Task: estimate the r2SCAN+rVV10 on rev-vdW-DF2 geometries result for an ordered monolayer of the carboxylic acid C9H18O2 (R-COOH → RCOO* + ½ H2, R = octyl) on clean β-Mo$_2$N-structure W$_2$N(001), tetragonal phase (remark: this kind of calculation missed its lab check).
Answer: packing density with the lowest energy per molecule (out of 3.64 and 5.46) 5.46 molecules/nm²

Q: What does rev-vdW-DF2//r2SCAN+rVV10 give for the etch step (*Ge)2(*GeH)Ge(OH) + HF(g) + H2O(g) → (*Ge)(*GeH)GeF(OH) + *GeH + H2O(g) (HF breaking the Ge-Ge back bond, with H2O as the proton's relay) on (100)-oriented germanium (2×1 surface, 1 OH + 1 H on each dimer, all OH on one side of the dimer row) (at the Ge coordinated before reaction to one O (1.80 Å) and three Ge (2.44, 2.45, 2.52 Å), the 2.44 Å bond breaking, 1.28 nm² cell) (remark: r2SCAN+rVV10 missed its lab check on barriers; a higher saddle may lie on the way)?
A: The activation barrier (from the adsorbed state) is 2.00 eV, the transition-state energy (relative to the separated reactants) is 0.46 eV and the reverse barrier (from the adsorbed products) is 1.06 eV.

Q: What does DD-PBE0 on HSE06 geometries give for Mo on Si's site in 4H-SiC (P63mc) (4H polytype, charge +1, spin 1/2, on the quasi-cubic site of Si, about Cs symmetry, nucleus: Mo with 4 C at 1.97 to 2.01 Å, part of the defect and with the most spin)?
A: The net spin on the atom (in its Voronoi cell) is 0.760 electrons.

Task: estimate the LAK on r2SCAN geometries result for an O atom (bonded to 1 In and 2 Ga at 1.85 to 2.13 Å) (the 3rd highest in coupling of 3 such) in amorphous InGaO_x (In/Ga = 1/2) (sample 8, generated by quenching, no defect introduced) (remark: such values missed their lab check; a learned potential made the glass; the sign means little, as η is near 1).
Answer: quadrupole coupling C_Q of ¹⁷O 4.35 MHz

Q: What does r2SCAN give for a Ga DB backed by three N atoms near the GaN(0001)/HfO$_2$ interface (0.7 Å into the GaN from interface 1, the Ga face, (0001), of GaN against HfO2, total charge 0, reaction: Ga-H + HF → Ga-F + H2) (remark: one path at one site in one model; not checked against measurements)?
A: The energy of the initial state relative to the neutral passivated site alone and HF in the gas is -0.13 eV, the energy of the transition state relative to the neutral passivated site alone and HF in the gas is 0.52 eV, the energy of the final state relative to the neutral passivated site alone and HF in the gas is -0.62 eV and the reaction energy from separated reactants to separated products is -1.07 eV.

Q: What does HSE06 on r2SCAN geometries give for an O atom (neighbours In at 2.08 Å (which has 6 O), In at 2.08 Å (6 O), In at 2.15 Å (6 O); 3.44 Å from the defect) at an O vacancy holding one H (charge +1; as H on metal; the missing O was bonded to 3 In; nearest metals In at 2.0 Å, In at 2.3 Å, In at 3.4 Å, In at 3.6 Å and In at 3.8 Å) in amorphous InZnO_x (In/Zn = 2/1) (remark: such values missed their lab check; a learned potential made the glass)?
A: The quadrupole coupling C_Q of ¹⁷O is 4.68 MHz and the field-gradient asymmetry η is 0.67.

Q: What does RPBE//rev-vdW-DF2 give for the reaction Hf(N(CH3)2)3(Cp)* → Hf(N(CH3)2)2(Cp)* + N(CH3)2* on Hf/N-terminated HfN(100) (remark: this method puts whole depositions too far uphill)?
A: The reaction energy (each species adsorbed separately) is -1.52 eV.

Task: estimate the RPBE//rev-vdW-DF2 result for the reaction AlH2(acac)* → AlH(acac)* + H* on Al/Ru-terminated RuAl(110) (acac: acetylacetonate) (remark: the top lies below the separated reactants or products).
Answer: activation barrier from the adsorbed reactant 0.10 eV and energy of the transition state relative to the gas-phase reactant -2.78 eV

Task: estimate the LAK on r2SCAN geometries result for an O atom (bonded to 3 In and 1 Zn; 2.99 Å from the defect) at an O vacancy (charge +2; the missing O was bonded to 1 In and 2 Ga; nearest metals Ga at 2.1 Å, Ga at 2.2 Å, In at 2.8 Å, In at 3.4 Å and In at 3.5 Å) in amorphous In-Ga-Zn oxide (In:Ga:Zn = 3:1:1) (remark: such values missed their lab check; a learned potential made the glass).
Answer: quadrupole coupling C_Q of ¹⁷O 3.48 MHz

Task: estimate the HISS result for W on Zn's site with added H near the interface of amorphous HfO2 on amorphous InGaZn4O7 (2.7 Å into the amorphous InGaZn4O7 from interface 1) (remark: one site in one model; the glass itself may hold the carrier; includes a wider rearrangement of the stack; an unsure charge correction; its depth differs with its charge; not checked against measurements).
Answer: transition level above valence band of amorphous InGaZn4O7 (+5/+4) 2.75 eV and transition level above valence band of amorphous InGaZn4O7 (+4/+2) 3.04 eV

Q: What does PBEsol with a finer k-mesh on r2SCAN+rVV10 geometries give for a shorted capacitor of wurtzite Al0.67Sc0.33N (0001) between Ti-ended TiN(111) electrodes (8 cation planes thick, ordered alloy with zigzag chains of the rarer cation, rock-salt TiN strained to fit the film, abrupt single-domain model, with Pt in place of the metal of the electrode's first plane at its top interface, polarized away from the top interface) (remark: the same calculation in HSE06 missed its lab check; the electrode is strained by up to 5.6%; an electrode reconstructed)?
A: The electron barrier (interface that the polarization points away from) is 1.42 eV, the electron barrier (interface that the polarization points toward) is 1.40 eV, the hole barrier (interface that the polarization points away from) is 1.41 eV and the hole barrier (interface that the polarization points toward) is 1.43 eV.

Task: estimate the LAK with a full core hole on r2SCAN geometries result for an O atom (neighbours Ga at 1.84 Å (which has 4 O), Ga at 1.89 Å (4 O), Zn at 2.01 Å (5 O)) in amorphous In-Ga-Zn oxide (In:Ga:Zn = 1:3:6) (defect-free, quenched sample 5, 1 eV broadening, energy scale calibrated to ZnO's measured peak) (remark: not checked against measurements; a learned potential made the glass).
Answer: peak cross-section of the O K-edge absorption (1st of 3 peaks) 0.92 Mb, peak cross-section of the O K-edge absorption (2nd of 3 peaks) 1.10 Mb and peak cross-section of the O K-edge absorption (3rd of 3 peaks) 0.47 Mb

Task: estimate the ωB97X-D3(BJ) result for the gas-phase oxidative addition of CH$_3$CH$_2$I to IrCl(CO)$_3$ to form Ir(C$_2$H$_5$)ClI(CO)$_3$.
Answer: C-I distance (broken bond, in the product) 3.34 Å, C-I Mayer bond order (broken bond, in the product) 0.05, Ir-C distance (new bond in the product) 2.13 Å, Ir-C Mayer bond order (new bond in the product) 0.80, Ir-I distance (new bond in the product) 2.66 Å and Ir-I Mayer bond order (new bond in the product) 0.76

Q: What does RPBE//rev-vdW-DF2 give for OC(O)CHC(O)O* → OC(O)CHCO* + O* on Pt(111)?
A: The activation barrier from the adsorbed reactant is 0.98 eV.

Q: What does LAK on r2SCAN geometries give for an O atom (bonded to 4 In at 2.15 to 2.29 Å) in amorphous InZnO_x (In/Zn = 5/1) (sample 4, generated by quenching, no defect introduced) (remark: such values missed their lab check; a learned potential made the glass)?
A: The quadrupole coupling C_Q of ¹⁷O is 0.90 MHz.

Task: estimate the ωB97M-V/SMD//B3LYP-D4 result for the aqueous cleavage of the Si-N bond of Si(CH3)(NH2)2-NHSiH3 (a cluster model of SiCN) by HO2⁻ (keeping its O-O bond) (3 further explicit waters, etchant at 1 mol/L, associative path) (remark: this method missed its lab check).
Answer: electronic energy of the product complex relative to the separated reactants -86.2 kJ/mol

Q: What does PBEsol ΔSCF on r2SCAN geometries give for Ta on W's site next to a vacancy of W in 2H-WS2 (P63/mmc) (2H polytype, at the measured lattice, charge -1, atom: W with 6 S at 2.40 to 2.41 Å, 3.2 Å from the defect) (remark: such values missed their lab check, which had only other elements)?
A: The core-level W 4f binding-energy shift (relative to the perfect crystal) is -0.43 eV.

Q: What does r2SCAN give for Pd (Fm-3m) (in tension along [111], other stresses relaxed) (remark: not checked against measurements; a lower, probably false magnetic state was set aside; approximate; only a few wavevectors were tested)?
A: The true stress at the first instability (an elastic one) is 11.9 GPa and the engineering tensile strain at the first instability is 8.0 %.

Q: What does r2SCAN+rVV10 with HSE06 band edges give for a chromium interstitial defect in γ-InSe (No. 160) (μ$_i$ = μ$_i$(pure element) for every species) (remark: a lower state may be missing; not checked against measurements)?
A: The formation energy with Fermi level in mid gap is 0.89 eV and the most stable charge with Fermi level in mid gap is 1 e.

Q: What does r2SCAN+rVV10 give for a Mn atom (in C7H9Mn; bonded to 5 C, and to Si of the surface) of the adsorbed product of the step Si-H* + Mn(EtCp)2 → Si-Mn(EtCp)* + EtCpH on Si(100)-(2×1):H with H–Si–Si–H dimers (coverage 0.85 × 10¹⁴ cm⁻²) (remark: the product may have lower forms)?
A: The shortest bond length Mn-C is 2.29 Å, the longest bond length Mn-C is 2.35 Å, the bond length Mn-Si (to the surface) is 2.45 Å and the height above the adsorbate-free surface's top heavy atom is 2.3 Å.

Q: What does r2SCAN+rVV10 give for ZrCp(NMe2)3 adsorbed on a free monolayer of WSe2 (associative (non-dissociative) adsorption at 0.66 nm⁻²)?
A: The net Bader charge on the adsorbate is 0.00 e and the vacuum level shift on adsorption is -0.16 eV.

Q: What does HSE06 give for manganese at the silicon position in sinoite (Si$_2$N$_2$O) (charge +1, spin 1, about C1 symmetry, nucleus: Si with 1 O at 1.61 Å and 3 N at 1.71 to 1.76 Å, 3.12 Å from the atom with the most spin) (remark: the isotropic part lacks core polarization)?
A: The isotropic ²⁹Si hyperfine coupling a is -6.61 MHz and the axial ²⁹Si hyperfine coupling b (A∥ = a + 2b) is -0.94 MHz.

Q: What does PBEsol give for a single Ir adatom on monolayer MoSe$_2$ (remark: the same calculation in r2SCAN+rVV10 missed its lab check on metal adatoms)?
A: The adsorption energy from the free atom (negative if bound) is -3.756 eV.

Q: What does r2SCAN+rVV10 give for a surface Al atom (bonded to 8 Al, and to O of the adsorbate; 0.2 Å above the adsorbate-free surface's top heavy atom; one of 2 alike) beside intact adsorbed RuO4 on adsorbate-free Al(111) (coverage 0.91 × 10¹⁴ cm⁻²) (remark: at best metastable, as a reacted form is lower)?
A: The shortest bond length Al-Al is 2.76 Å, the longest bond length Al-Al is 3.00 Å and the bond length Al-O (to the adsorbate) is 1.74 Å.